Calculated properties

[DFT-r2SCAN] PbMgF6 in R-3, rhombohedral: electrons per atom (filled shells, Pb 6s) = 0.8, band centre from the valence band top (filled shells, Pb 6s) = -5.72 eV, electrons per atom (filled shells, Pb 6p) = 0.6, band centre from the valence band top (filled shells, Pb 6p) = -2.47 eV, electrons per atom (filled shells, F 2p) = 5.6, band centre from the valence band top (filled shells, F 2p) = -1.01 eV
[DFT-r2SCAN] hexagonal europium(III) oxide, 151Eu nuclear gamma resonance (NGR) spectrum: isomer shift against EuF3 (Eu) = 1.6 mm/s
[DFT-r2SCAN] ZrHg3 in Pm-3m, cubic: unscreened plasma energy of free electrons = 4.77 eV, lowest plasmon = 11.82 eV, sunlight absorbed by an opaque piece = 42 %, daylight through a 10 nm film = 18 %, mean interband ε2 from 800 to 2500 nm = 24
[DFT-r2SCAN] K3NiO2 in P4_2/mnm, tetragonal: energy of formation = -1.17 eV per atom